First-principles data

Within r²SCAN+rVV10, the etch step (*Ge)2GeBr2 + H2O(g) → (*Ge)GeBr2(OH) + *GeH (H2O breaking the Ge-Ge back bond; once the site has reacted with 1 Br2) on Ge(100)-(2×1):Br with one Br per dimer atom (1.28 nm² supercell) (remark: not checked against measurements; includes the strain of a crowded layer; one ligand starts as a bridge to another atom) is found to have an adsorption energy before reaction (negative if bound) of -0.35 eV.
the reaction Al(iPr-amd)(CH3)* → Al(iPr-amd)* + CH3* on Al/Cu-terminated θ-CuAl2(101) (iPr-amd: N,N'-diisopropylacetamidinate) was studied in harmonic transition-state theory on rev-vdW-DF2 (remark: this method missed its lab check on barriers), where its log10 of the forward rate constant in s⁻¹ (200 °C) equals 6.9, its log10 of the forward rate constant in s⁻¹ (300 °C) equals 8.0, its log10 of the forward rate constant in s⁻¹ (400 °C) equals 8.9 and its log10 of the backward rate constant in s⁻¹ (300 °C, per site at unit coverages) equals 9.9.
Within r²SCAN-D4/SMD//B3LYP-D4, the aqueous cleavage of the In-P bond of InCl2(H2O)-PH2 (a cluster model of InP) by OH⁻ (3 further explicit waters, etchant at 1 mol/L, hydrolysis) (remark: this method missed its lab check; includes the metal's uptake of water; the metal may hold too few waters) is found to have a Gibbs energy of the product complex relative to the separated reactants (25 °C) of -19.1 kJ/mol.
Within ωB97X-D3(BJ), the gas-phase insertion reaction of SiHCl with InF3 giving In(SiHClF)F2 is found to have a In-F distance (broken bond, in the product) of 3.38 Å, a In-F Mayer bond order (broken bond, in the product) of 0.00, a In-Si distance (new bond in the product) of 2.52 Å, a In-Si Mayer bond order (new bond in the product) of 0.89, a Si-F distance (new bond in the product) of 1.59 Å and a Si-F Mayer bond order (new bond in the product) of 1.13.